Calculated properties

Formula; Symmetry; System; Method; Average DOS within approximately ±0.2 eV of the Fermi level [states/eV per atom]; Spin polarization near the Fermi level [%]; Maximum site-projected spin moment [μ_B]; Energy difference ΔE with respect to the unstrained lattice [meV/atom]; Average in-plane stress (tensile positive) [GPa]
U2BiN2; I4/mmm; +2.4% biaxial strain in the (001) plane, other dimensions held; GGA-PBEsol; 1.846; 95.15; 1.233; 19.05; 6.374